CdZn2Te3 [P3m1] (-1% uniaxial deformation along [1-100]) was studied in GGA-PBE, where its cell volume per atom equals 32 A^3/atom.